amorphous oxide with a metal composition of In:Ga:Zn = 1:3:2, O atom (bonded to 1 Ga and 2 Zn at 1.80 to 1.99 Å), melt-quench model no. 8, without defects by r2SCAN (remark: such values missed their lab check; a learned potential made the glass) -> quadrupole coupling C_Q of ¹⁷O 3.76 MHz, field-gradient asymmetry η 0.67
amorphous oxide with a metal composition of In:Ga:Zn = 3:2:1, O atom (bonded to 3 In and 1 Zn; 3.84 Å from the defect) at an O vacancy holding one H (charge +1; as H on metal; the missing O was bonded to 2 In, 1 Ga and 1 Zn; nearest metals In at 2.0 Å, In at 2.1 Å, Ga at 2.7 Å, Zn at 2.9 Å and Zn at 3.0 Å) by HSE06 on r2SCAN geometries (remark: such values missed their lab check; a learned potential made the glass) -> quadrupole coupling C_Q of ¹⁷O 5.56 MHz
amorphous oxide with a metal composition of In:Ga:Zn = 1:2:1, O atom (bonded to 2 Ga and 1 Zn at 1.83 to 1.95 Å), melt-quench model no. 8, without defects by HSE06 on r2SCAN geometries (remark: such values missed their lab check; a learned potential made the glass) -> quadrupole coupling C_Q of ¹⁷O 4.96 MHz
amorphous In-Zn-O with In:Zn = 2:1, O atom (bonded to 1 In and 2 Zn at 1.91 to 2.08 Å), melt-quench model no. 8, without defects by HSE06 on r2SCAN geometries (remark: such values missed their lab check; a learned potential made the glass) -> quadrupole coupling C_Q of ¹⁷O 5.56 MHz
amorphous In-Ga oxide (In:Ga = 1:5), O atom (bonded to 3 Ga; 3.84 Å from the defect) at an O vacancy holding one H (charge -1; as H on metal; the missing O was bonded to 1 In and 2 Ga; nearest metals Ga at 1.6 Å, In at 1.7 Å, Ga at 2.2 Å, Ga at 3.3 Å and In at 3.4 Å) by r2SCAN (remark: such values missed their lab check; a learned potential made the glass; metals trap two of the electrons, and in HSE06 such forms are almost never as stable as charge +1; includes a lasting rearrangement of the glass) -> quadrupole coupling C_Q of ¹⁷O 6.54 MHz, field-gradient asymmetry η 0.37
amorphous oxide with a metal composition of In:Ga:Zn = 3:1:1, O atom (bonded to 1 In and 2 Ga; 2.61 Å from the defect) at interstitial H (charge +1; as a hydroxyl; nearest metals In at 2.4 Å, Zn at 2.6 Å, In at 2.6 Å, In at 2.9 Å and Ga at 3.0 Å) by HSE06 on r2SCAN geometries (remark: such values missed their lab check; a learned potential made the glass) -> quadrupole coupling C_Q of ¹⁷O 5.14 MHz
In2O3 with an amorphous structure, O atom (bonded to 4 In at 2.09 to 2.21 Å), melt-quench model no. 5, without defects by r2SCAN (remark: such values missed their lab check; a learned potential made the glass) -> quadrupole coupling C_Q of ¹⁷O 1.67 MHz, field-gradient asymmetry η 0.70
amorphous In-Ga-Zn oxide (In:Ga:Zn = 2:1:3), O atom (bonded to 1 In, 1 Ga and 2 Zn; 3.94 Å from the defect) at an O vacancy holding two H (charge +2; as one H on metal and a hydroxyl; the missing O was bonded to 2 In and 2 Zn; nearest metals In at 2.1 Å, In at 2.2 Å, Zn at 2.6 Å, Zn at 3.1 Å and Zn at 3.2 Å) by LAK on r2SCAN geometries (remark: such values missed their lab check; a learned potential made the glass) -> quadrupole coupling C_Q of ¹⁷O 3.04 MHz
amorphous oxide with a metal composition of In:Ga:Zn = 1:1:2, O atom (bonded to 1 Ga and 3 Zn at 1.87 to 2.14 Å), melt-quench model no. 7, without defects by HSE06 on r2SCAN geometries (remark: such values missed their lab check; a learned potential made the glass) -> quadrupole coupling C_Q of ¹⁷O -2.34 MHz
amorphous In-Ga-Zn oxide (In:Ga:Zn = 3:1:2), O atom (bonded to 2 In and 2 Zn; 2.48 Å from the defect) at interstitial H (charge +1; as a hydroxyl; nearest metals In at 2.5 Å, Ga at 2.5 Å, In at 2.6 Å, In at 2.7 Å and Zn at 2.8 Å) by r2SCAN (remark: such values missed their lab check; a learned potential made the glass) -> quadrupole coupling C_Q of ¹⁷O 1.59 MHz, field-gradient asymmetry η 0.37
amorphous In-Ga-Zn oxide (In:Ga:Zn = 1:3:6), O atom (bonded to 2 Ga and 1 Zn; 3.76 Å from the defect) at interstitial H (charge -1; as a hydroxyl; nearest metals Ga at 2.5 Å, Zn at 2.7 Å, Ga at 2.8 Å, Zn at 2.9 Å and In at 2.9 Å) by HSE06 on r2SCAN geometries (remark: such values missed their lab check; a learned potential made the glass; metals trap two of the electrons, and in HSE06 such forms are almost never as stable as charge +1; includes a lasting rearrangement of the glass; the sign means little, as η is near 1) -> quadrupole coupling C_Q of ¹⁷O 5.31 MHz
amorphous Ga-Zn oxide (Ga:Zn = 1:2), O atom (bonded to 1 Ga and 3 Zn; 3.28 Å from the defect) at an O vacancy (charge +2; the missing O was bonded to 1 Ga and 3 Zn; nearest metals Ga at 2.1 Å, Zn at 2.3 Å, Zn at 2.4 Å, Zn at 2.5 Å and Zn at 3.2 Å) by LAK on r2SCAN geometries (remark: such values missed their lab check; a learned potential made the glass) -> quadrupole coupling C_Q of ¹⁷O -3.51 MHz
amorphous In-Ga oxide (In:Ga = 2:1), O atom (bonded to 3 In and 1 Ga at 1.91 to 2.43 Å), defect-free, quenched sample 8 by r2SCAN (remark: such values missed their lab check; a learned potential made the glass) -> quadrupole coupling C_Q of ¹⁷O 3.95 MHz, field-gradient asymmetry η 0.56
amorphous Ga-Zn-O with Ga:Zn = 2:1, O atom (bonded to 2 Ga and 1 Zn; 2.71 Å from the defect) at interstitial H (charge -1; as H on metal; nearest metals Ga at 1.5 Å, Ga at 2.6 Å, Ga at 2.8 Å, Ga at 3.1 Å and Zn at 3.1 Å) by HSE06 on r2SCAN geometries (remark: such values missed their lab check; a learned potential made the glass; usually not the lowest form at this charge; includes a lasting rearrangement of the glass) -> quadrupole coupling C_Q of ¹⁷O 6.21 MHz
amorphous In-Zn-O with In:Zn = 1:3, O atom (bonded to 1 In and 3 Zn; 2.97 Å from the defect) at an O vacancy (charge +2; the missing O was bonded to 2 In and 2 Zn; nearest metals Zn at 2.1 Å, Zn at 2.5 Å, In at 2.5 Å, Zn at 2.9 Å and In at 2.9 Å) by r2SCAN (remark: such values missed their lab check; a learned potential made the glass; includes a lasting rearrangement of the glass) -> quadrupole coupling C_Q of ¹⁷O -1.89 MHz, field-gradient asymmetry η 0.57
amorphous In-Ga-Zn oxide (In:Ga:Zn = 5:1:6), O atom (bonded to 3 In and 2 Zn; 2.65 Å from the defect) at an O vacancy (charge +2; the missing O was bonded to 1 In, 1 Ga and 2 Zn; nearest metals Zn at 1.9 Å, Zn at 2.2 Å, Ga at 2.4 Å, In at 2.6 Å and Zn at 3.1 Å) by HSE06 on r2SCAN geometries (remark: such values missed their lab check; a learned potential made the glass) -> quadrupole coupling C_Q of ¹⁷O 3.57 MHz